DFT results

Within DFT-LDA, tetragonal AgMg2GaS4 (#121) is found to have an electron band mass of 0.21 mₑ. Within DFT (PBEsol), hexagonal Nb2AlN (#194) is found to have an E_form of -0.8 eV atom⁻¹. Within r2SCAN meta-GGA, MgTiIrAl (F-43m) (+2.4% biaxial strain in the (001) plane) is found to have a ρ_calc of 7.906 g cm⁻³, an average nearest-neighbor distance of 2.710 Å, a shortest bond length from Al to its first coordination sphere of 2.710 Å, a first-shell Al bond distance (max.) of 2.710 Å and a (001) out-of-plane strain of -2.694 %. Within DFT-LDA, rhombohedral FrOsF6 (#166) (remark: doubtful) is found to have an electron band mass of 5.43 mₑ. Within PBEsol+D3, rhombohedral Cd5S4Se (#160) is found to have an average volume per atom of 25 Å³ per atom. Within AM05, TaVPt6 (Cmmm) is found to have a net spin moment of 0.1 μ_B/atom. rhombohedral Ca2Pd3Si (#166) (biaxial ε∥ = -1%, (11-20) plane) was studied in PET-OMat-S (machine-learned potential), where its strain energy equals 1.998 meV/atom and its mean in-plane stress (negative in compression) equals -1.773 GPa. Within PET-OMat-S (machine-learned potential), monoclinic K2InCoO4 (#8) is found to have a maximum phonon frequency at Γ (simulation cell) of 575.5 cm⁻¹. monoclinic CaCu2SeS (#12) was studied in DD-RSH-CAM, where its calculated band gap equals 2.6 eV. Within r2SCAN+D3(BJ), monoclinic CaOBr (#12) is found to have an average volume per atom of 21 Å³ per atom. Within r2SCAN meta-GGA, orthorhombic YZrIr2Ga (#22) is found to have an average DOS within approximately ±0.4 eV of the Fermi level of 0.644 states/eV per atom and a maximum phonon frequency at Γ (simulation cell) of 265.9 cm⁻¹. orthorhombic Al4AsSb3 (#25) was studied in r2SCAN meta-GGA, where its average volume per atom equals 28 Å³ per atom. Within r2SCAN+SOC, tetragonal Nb7Au (#123) is found to have an average volume per atom of 18 Å³ per atom. Within DFT (PBEsol), InAl3Sb4 (P3m1) (+2% biaxial strain in the (11-20) plane) is found to have an average volume per atom of 31 Å³ per atom. GaN (uniaxial strain ε = +1.2% along [11-20]) was studied in Tersoff (force field), where its strain energy equals 1.343 meV/atom and its uniaxial stress (tension positive) equals 3.164 GPa. Within MS2, orthorhombic In3Al2P3As2 (#44) is found to have a calculated direct gap Eg,dir of 1.202 eV.